Computed values

Calculations on the etch step (*O)3Si(NH2) + HCl(g) → (*O)3SiCl + NH3(g) (HCl replacing NH2) on (101) surface of α-cristobalite SiO2 with a single-silanol density of 4.9 nm⁻² (1.63 nm² cell) with r2SCAN+rVV10 yield a change in supercell dipole along the outward surface normal, from the pre-reaction surface to the post-reaction surface free of gaseous products of -0.20 e Å.
With r2SCAN+rVV10, we obtain for a surface Ga atom (bonded to 3 O, and to N of the adsorbate; 1.9 Å below the adsorbate-free surface's top heavy atom) beside intact adsorbed Ta(NMe2)5 on bare amorphous InGaZnO4 (coverage 0.86 per nm²) (remark: one small patch, and a learned potential made the glass; partly dissociated, with a bond stretched by over 18%; at best metastable, as a reacted form is lower; a bond of the surface opens) a shortest Ga–O bond of 1.81 Å, a longest Ga–O bond length of 1.87 Å and a length of the Ga-N bond to the adsorbed species of 1.91 Å.
With transition-state theory on rev-vdW-DF2//r2SCAN+rVV10, we obtain for the reaction O-H* + Si(nPr)(OMe)3 → O-Si(nPr)(OMe)2* + MeOH (first ligand exchange) on hydroxylated monoclinic HfO2(-111), with 2.3 terminal OH and 2.3 bridging OH per nm² (1.31 nm² cell) (remark: r2SCAN+rVV10 missed its lab check on barriers; a lower path may exist) a lg(k/s⁻¹), adsorbed state → TS, at 100 °C of 5.6, a lg(k/s⁻¹), adsorbed state → TS, at 200 °C of 7.2, a lg(k/s⁻¹), adsorbed state → TS, at 300 °C of 8.2 and a lg(k/s⁻¹), adsorbed state → TS, at 400 °C of 9.0.
With optB88-vdW//r2SCAN+rVV10, we obtain for the reaction Ru(tmm)(CO)3 → Ru(tmm)(CO)2* + CO* (Ru(tmm)(CO)3 = tricarbonyl(trimethylenemethane)ruthenium) at a full inhibitor layer of 3-hexyne (bound by hexyne → C6H9* + ½ H2; 3.2 per nm²) on bare Ru(0001) surface (1.57 nm² cell) (remark: not checked against measurements) a transition-state energy relative to the separated reactants of 1.39 eV, a ΔE‡ (from the adsorbed state) of 1.92 eV, a change in transition-state energy on inhibition, inhibited minus uninhibited, most favourable site on each surface of 4.54 eV and a ΔE_rxn (separated reactants → adsorbed products) of -0.33 eV.